Experimentally, PbSnO3 (phase not stated) has a density of 8.1 g/cm³.
Task: estimate the GGA-PBE result for cubic perovskite lead metastannate.
Answer: density 8.820 g/cm³, mean distance to the nearest neighbour 2.236 Å, lattice constant a 4.129 Å and mean distance from the Sn site to its 6 nearest neighbours 2.064 Å

Experiment gives PtSi (Pnma) at ambient pressure a density of 12.4 g/cm³ (300 K).
Task: estimate the GGA-PBEsol result for platinum silicide (F$\bar{4}$3m) (at 12 GPa).
Answer: density 10.29 g/cm³, mean distance to the nearest neighbour 2.270 Å and shortest distance from Pt to another atom 2.270 Å

Task: estimate the rev-vdW-DF2 result for Ge$_2$SbAlTe$_5$ (P3m1).
Answer: density 6.052 g/cm³, mean distance to the nearest neighbour 2.911 Å, lattice constant a 4.185 Å, lattice constant c 16.86 Å and mean distance from the Al site to its 6 nearest neighbours 2.878 Å

Task: estimate the GGA-PBEsol result for TiCr3S6 (R3).
Answer: density 4.175 g/cm³, mean distance to the nearest neighbour 2.330 Å, lattice constant a 5.788 Å, lattice constant c 16.30 Å and mean distance from the S site to its 4 nearest neighbours 2.356 Å